DFT results

Formula, Space group, Case, Theory, Result, observed
MoSi2-type Ti2Zn, "I4/mmm, no. 139", -, GGA-PBEsol, a-axis lattice constant 2.965 Å; unit cell dimension c 10.69 Å; density 5.693 g/cc; average nearest-neighbor distance 2.731 Å; smallest interatomic separation 2.731 Å, "a = 3.04, c = 10.7 Å (MoSi2 type)"
rock-salt zinc(II) oxide, "Fm-3m, no. 225", "neutral O vacancy (V(O)), 32 atoms per supercell", GGA-PBEsol, average nearest-neighbor outward relaxation at the defect site -0.071 Å; max. displacement of host atoms 0.071 Å, -
trigonal TaWN2, "P3m1, no. 156", "neutral N vacancy (V(N)) (next to 4 W), (0001)-oriented, in-plane biaxial strain of +0.8%, supercell size 32 atoms", GGA-PBE, density of electronic states g(E) within roughly 0.4 eV on either side of the Fermi level 0.420 states/eV per atom, -
Cr2In, I4/mmm, "(110) surface, 8.5 Å film", GGA-PBEsol, density of electronic states g(E) within roughly 0.2 eV on either side of the Fermi level 0.747 states/eV per atom, -